DFT results

formula, case, functional, remark, E_bind vs. free atom (> 0 if bound) [eV]
a single Au adatom on Al(111), unreacted with the surface, RPBE, the same calculation in r2SCAN+rVV10 missed its lab check, 2.88